compound & symmetry & case & functional & result \\
\hline
Zn5BeTe6 & P3m1 & - & PET-OMat-S (machine-learned potential) & formation energy -0.44 eV per atom \\
Co9TaHf2 & R-3m & (0001) biaxial strain, ε = +0.75% & PET-OMAD-S (machine-learned potential) & volume 12.3 Å³ per atom \\